Computed values

Sc2Rh5Sn (Pbam) | r²SCAN | transport spin polarisation Pt (negative for minority spin): 0.00 % | lowest Drude plasma frequency in any crystal direction: 2.72 eV | ωp (maximum over directions): 3.10 eV | ρλ: 16.8 10⁻¹⁶ Ω m² | ρ × λ (best axis): 14.9 10⁻¹⁶ Ω m² | resistivity scaling figure of merit ρ0 × λ (worst axis): 20.4 10⁻¹⁶ Ω m²
Fe7Al12 (P-1) | r²SCAN | transport spin polarisation Pt (negative for minority spin): 0.00 % | lowest Drude plasma frequency in any crystal direction: 1.16 eV | ωp (maximum over directions): 2.00 eV | ρλ: 39.0 10⁻¹⁶ Ω m² | ρ × λ (best axis): 27.3 10⁻¹⁶ Ω m² | resistivity scaling figure of merit ρ0 × λ (worst axis): 63.9 10⁻¹⁶ Ω m²
Ni5Ge3 (C2/c) | r²SCAN | transport spin polarisation Pt (negative for minority spin): 0.00 % | lowest Drude plasma frequency in any crystal direction: 3.19 eV | ωp (maximum over directions): 3.65 eV | ρλ: 14.0 10⁻¹⁶ Ω m² | ρ × λ (best axis): 12.8 10⁻¹⁶ Ω m² | resistivity scaling figure of merit ρ0 × λ (worst axis): 15.3 10⁻¹⁶ Ω m²
Ta5Mo3 (Im-3m) | r²SCAN | transport spin polarisation Pt (negative for minority spin): 0.00 % | lowest Drude plasma frequency in any crystal direction: 7.32 eV | ωp (maximum over directions): 7.32 eV | ρλ: 5.9 10⁻¹⁶ Ω m² | ρ × λ (best axis): 5.9 10⁻¹⁶ Ω m² | resistivity scaling figure of merit ρ0 × λ (worst axis): 5.9 10⁻¹⁶ Ω m²
Rh5Si3 (Pbam) | r²SCAN | transport spin polarisation Pt (negative for minority spin): 0.00 % | lowest Drude plasma frequency in any crystal direction: 2.12 eV | ωp (maximum over directions): 3.03 eV | ρλ: 19.3 10⁻¹⁶ Ω m² | ρ × λ (best axis): 16.4 10⁻¹⁶ Ω m² | resistivity scaling figure of merit ρ0 × λ (worst axis): 29.8 10⁻¹⁶ Ω m²
LiNi5Ge3 (P63/mcm) | r²SCAN | transport spin polarisation Pt (negative for minority spin): 0.00 % | lowest Drude plasma frequency in any crystal direction: 3.87 eV | ωp (maximum over directions): 4.68 eV | ρλ: 11.5 10⁻¹⁶ Ω m² | ρ × λ (best axis): 11.1 10⁻¹⁶ Ω m² | resistivity scaling figure of merit ρ0 × λ (worst axis): 12.3 10⁻¹⁶ Ω m²
Mn3FeAl4 (P4/mmm) | r²SCAN | transport spin polarisation Pt (negative for minority spin): -26 % | lowest Drude plasma frequency in any crystal direction: 3.11 eV | ωp (maximum over directions): 4.39 eV | ρλ: 16.3 10⁻¹⁶ Ω m² | ρ × λ (best axis): 12.8 10⁻¹⁶ Ω m² | resistivity scaling figure of merit ρ0 × λ (worst axis): 18.8 10⁻¹⁶ Ω m²
Sc2W3Si4 (Pnma) | r²SCAN | transport spin polarisation Pt (negative for minority spin): 0.00 % | lowest Drude plasma frequency in any crystal direction: 1.03 eV | ωp (maximum over directions): 1.43 eV | ρλ: 62.4 10⁻¹⁶ Ω m² | ρ × λ (best axis): 46.7 10⁻¹⁶ Ω m² | resistivity scaling figure of merit ρ0 × λ (worst axis): 79.6 10⁻¹⁶ Ω m²
SrIr2Al5 (Immm) | r²SCAN | transport spin polarisation Pt (negative for minority spin): 0.00 % | lowest Drude plasma frequency in any crystal direction: 4.05 eV | ωp (maximum over directions): 5.61 eV | ρλ: 14.4 10⁻¹⁶ Ω m² | ρ × λ (best axis): 10.2 10⁻¹⁶ Ω m² | resistivity scaling figure of merit ρ0 × λ (worst axis): 18.3 10⁻¹⁶ Ω m²
Ta2OsAl3 (P63/mmc) | r²SCAN | transport spin polarisation Pt (negative for minority spin): 0.00 % | lowest Drude plasma frequency in any crystal direction: 3.44 eV | ωp (maximum over directions): 3.58 eV | ρλ: 15.1 10⁻¹⁶ Ω m² | ρ × λ (best axis): 15.1 10⁻¹⁶ Ω m² | resistivity scaling figure of merit ρ0 × λ (worst axis): 15.2 10⁻¹⁶ Ω m²
W2CuAl5 (P-4m2) | r²SCAN | transport spin polarisation Pt (negative for minority spin): 0.00 % | lowest Drude plasma frequency in any crystal direction: 0.61 eV | ωp (maximum over directions): 1.59 eV | ρλ: 151.8 10⁻¹⁶ Ω m² | ρ × λ (best axis): 69.3 10⁻¹⁶ Ω m² | resistivity scaling figure of merit ρ0 × λ (worst axis): 375.2 10⁻¹⁶ Ω m²
U2Co3Al9 (Cmcm) | r²SCAN | transport spin polarisation Pt (negative for minority spin): 0.00 % | lowest Drude plasma frequency in any crystal direction: 0.56 eV | ωp (maximum over directions): 1.12 eV | ρλ: 82.2 10⁻¹⁶ Ω m² | ρ × λ (best axis): 55.5 10⁻¹⁶ Ω m² | resistivity scaling figure of merit ρ0 × λ (worst axis): 209.3 10⁻¹⁶ Ω m²
Fe3Co7 (C2/m) | r²SCAN | transport spin polarisation Pt (negative for minority spin): 64 % | lowest Drude plasma frequency in any crystal direction: 7.03 eV | ωp (maximum over directions): 7.30 eV | ρλ: 7.2 10⁻¹⁶ Ω m² | ρ × λ (best axis): 6.5 10⁻¹⁶ Ω m² | resistivity scaling figure of merit ρ0 × λ (worst axis): 7.8 10⁻¹⁶ Ω m²
CrCuAl (P4/nmm) | r²SCAN | transport spin polarisation Pt (negative for minority spin): 0.00 % | lowest Drude plasma frequency in any crystal direction: 2.05 eV | ωp (maximum over directions): 2.13 eV | ρλ: 24.8 10⁻¹⁶ Ω m² | ρ × λ (best axis): 21.1 10⁻¹⁶ Ω m² | resistivity scaling figure of merit ρ0 × λ (worst axis): 27.1 10⁻¹⁶ Ω m²
HfV2Al4 (I4/mmm) | r²SCAN | transport spin polarisation Pt (negative for minority spin): 0.00 % | lowest Drude plasma frequency in any crystal direction: 1.42 eV | ωp (maximum over directions): 2.16 eV | ρλ: 43.7 10⁻¹⁶ Ω m² | ρ × λ (best axis): 34.9 10⁻¹⁶ Ω m² | resistivity scaling figure of merit ρ0 × λ (worst axis): 88.4 10⁻¹⁶ Ω m²
La4PtCu3 (Pmm2) | r²SCAN | transport spin polarisation Pt (negative for minority spin): -12 % | lowest Drude plasma frequency in any crystal direction: 2.83 eV | ωp (maximum over directions): 3.89 eV | ρλ: 16.9 10⁻¹⁶ Ω m² | ρ × λ (best axis): 13.0 10⁻¹⁶ Ω m² | resistivity scaling figure of merit ρ0 × λ (worst axis): 22.9 10⁻¹⁶ Ω m²
Hf2CoAl8 (P4/mmm) | r²SCAN | transport spin polarisation Pt (negative for minority spin): 0.00 % | lowest Drude plasma frequency in any crystal direction: 2.25 eV | ωp (maximum over directions): 5.23 eV | ρλ: 17.0 10⁻¹⁶ Ω m² | ρ × λ (best axis): 12.7 10⁻¹⁶ Ω m² | resistivity scaling figure of merit ρ0 × λ (worst axis): 51.1 10⁻¹⁶ Ω m²
ScCu3Al2 (P-3m1) | r²SCAN | transport spin polarisation Pt (negative for minority spin): 0.00 % | lowest Drude plasma frequency in any crystal direction: 5.17 eV | ωp (maximum over directions): 5.80 eV | ρλ: 11.7 10⁻¹⁶ Ω m² | ρ × λ (best axis): 10.9 10⁻¹⁶ Ω m² | resistivity scaling figure of merit ρ0 × λ (worst axis): 12.1 10⁻¹⁶ Ω m²
Sc2Rh3In (P-3m1) | r²SCAN | transport spin polarisation Pt (negative for minority spin): 0.00 % | lowest Drude plasma frequency in any crystal direction: 2.07 eV | ωp (maximum over directions): 2.17 eV | ρλ: 45.7 10⁻¹⁶ Ω m² | ρ × λ (best axis): 43.9 10⁻¹⁶ Ω m² | resistivity scaling figure of merit ρ0 × λ (worst axis): 49.8 10⁻¹⁶ Ω m²
Mn3Co4Si (R-3m) | r²SCAN | transport spin polarisation Pt (negative for minority spin): 100 % | lowest Drude plasma frequency in any crystal direction: 2.37 eV | ωp (maximum over directions): 2.87 eV | ρλ: 19.4 10⁻¹⁶ Ω m² | ρ × λ (best axis): 17.9 10⁻¹⁶ Ω m² | resistivity scaling figure of merit ρ0 × λ (worst axis): 23.4 10⁻¹⁶ Ω m²
TaCo6Al5 (Cmmm) | r²SCAN | transport spin polarisation Pt (negative for minority spin): 0.00 % | lowest Drude plasma frequency in any crystal direction: 1.73 eV | ωp (maximum over directions): 4.65 eV | ρλ: 16.6 10⁻¹⁶ Ω m² | ρ × λ (best axis): 11.7 10⁻¹⁶ Ω m² | resistivity scaling figure of merit ρ0 × λ (worst axis): 63.5 10⁻¹⁶ Ω m²
MnIr3 (I4/mmm) | r²SCAN | transport spin polarisation Pt (negative for minority spin): 0.00 % | lowest Drude plasma frequency in any crystal direction: 3.61 eV | ωp (maximum over directions): 5.89 eV | ρλ: 8.3 10⁻¹⁶ Ω m² | ρ × λ (best axis): 6.8 10⁻¹⁶ Ω m² | resistivity scaling figure of merit ρ0 × λ (worst axis): 14.9 10⁻¹⁶ Ω m²
FeCo4Al (P3m1) | r²SCAN | transport spin polarisation Pt (negative for minority spin): 78 % | lowest Drude plasma frequency in any crystal direction: 5.54 eV | ωp (maximum over directions): 6.51 eV | ρλ: 9.6 10⁻¹⁶ Ω m² | ρ × λ (best axis): 9.5 10⁻¹⁶ Ω m² | resistivity scaling figure of merit ρ0 × λ (worst axis): 9.8 10⁻¹⁶ Ω m²
ZrCr2Al20 (Fd-3m) | r²SCAN | transport spin polarisation Pt (negative for minority spin): -15 % | lowest Drude plasma frequency in any crystal direction: 2.90 eV | ωp (maximum over directions): 2.90 eV | ρλ: 23.6 10⁻¹⁶ Ω m² | ρ × λ (best axis): 23.6 10⁻¹⁶ Ω m² | resistivity scaling figure of merit ρ0 × λ (worst axis): 23.6 10⁻¹⁶ Ω m²